Simulation summary

Crystal; Case; Theory; Remark; Result
the reaction CH2C(CH2)N* → CH2C(CH)N* + H* on Ni/Si-terminated NiSi(010) (axes b < a < c); -; harmonic transition-state theory on RPBE//rev-vdW-DF2; the surface itself rearranges; "log10 of the forward rate constant in s⁻¹ (200 °C) 0.4; log10 of the forward rate constant in s⁻¹ (300 °C) 2.6; log10 of the forward rate constant in s⁻¹ (400 °C) 4.2; log10 of the backward rate constant in s⁻¹ (300 °C, per site at unit coverages) 7.4"
diamond cubic Si; arsenic–sulfur defect pair (As_Si–S_Si), lowest-energy configuration for each charge state; HSE06 hybrid DFT; a charge isn't stable at this strain; transition level above the valence band top at +2% biaxial strain in the (001) plane in the most favourable orientation (+1/0) 0.831 eV
hydroxylated wurtzite ZnO(0001) with 5.6 bridging OH/nm²; "reaction O-SnMe3* + H2O → O-SnMe2(OH)* + CH4 (co-reactant's ligand exchange; following O-H* + SnMe4 → O-SnMe3* + CH4; the grafted Sn is bonded to one O of the surface), periodic surface cell, 1.08 nm²"; r²SCAN+rVV10; "this method missed its lab check on barriers; a higher saddle may lie on the way; the barrier may be largely the molecule's release from another site; the polar slab has an unscreened field; the saddle covers only a later part of the step; the saddle covers only part of the step"; reverse barrier (from the adsorbed products) 1.24 eV
InGaZnO4 quenched into the amorphous state at 270 K ps⁻¹; "O atom (bonded to 1 In and 3 Zn; 3.21 Å from the defect) at an O vacancy with one H 4.0 Å away (charge -1; as H on metal; the missing O was bonded to 2 In and 1 Ga; the metals nearest to the vacant site are Zn at 1.7 Å, In at 2.0 Å, In at 2.5 Å, Zn at 3.0 Å and Ga at 3.5 Å)"; r2SCAN meta-GGA; "such values missed their lab check; a learned potential made the glass; it may ionize in a larger cell; metals trap two of the electrons, and in HSE06 such forms are almost never as stable as charge +1; the sign means little, as η is near 1"; "quadrupole coupling C_Q of ¹⁷O 2.25 MHz; field-gradient asymmetry η 0.94"
N2O* on O-precovered Ru(0001), 9.8 O nm⁻²; cell cross-section 1.02 nm^2; rev-vdW-DF2; -; "shortest bond from adsorbate N to surface Ru 2.06 Å; N-N bond length within the adsorbate 1.14 Å; N-O bond length within the adsorbate 1.18 Å"
reaction of F⁻(aq) with the low-k SiOCH model cluster Si(CH3)(OH)2-OSiH3 that breaks the Si–O bond; A-type (associative) path, +1 explicit H2O, 1 M etchant; PBE0-D3(BJ)/SMD//B3LYP-D4; "this method missed its lab check; with so few waters the separated reactants lie too high, so the etchant seems too reactive"; "Gibbs energy of the reactant complex relative to the separated reactants (25 °C) -19.3 kJ/mol; Gibbs energy of the first transition state relative to the separated reactants (Si-F forms, 25 °C) 18.1 kJ/mol; Gibbs energy of the intermediate relative to the separated reactants (adduct, 25 °C) 9.8 kJ/mol; Gibbs energy of the second transition state relative to the separated reactants (Si-O breaks, 25 °C) 26.9 kJ/mol; Gibbs energy of the product complex relative to the separated reactants (25 °C) -6.8 kJ/mol"
dissociation of adsorbed MoOBr2 into adsorbed MoOBr and Br on Mo/Si-terminated tetragonal MoSi2(110); -; r²SCAN+rVV10//rev-vdW-DF2; the same calculation in rev-vdW-DF2 missed its lab check; activation barrier from the adsorbed reactant 0.80 eV
zinc blende ZnTe; hydrogen interstitial defect (H_i), net spin moment: 1 μB for charge 0, 0 μB for charge -1; HISS; "one charge is never the lowest (negative U); from an extrapolated curve; such values missed their lab check"; relaxation energy (charge 0, from the geometry of charge -1) 1.24 eV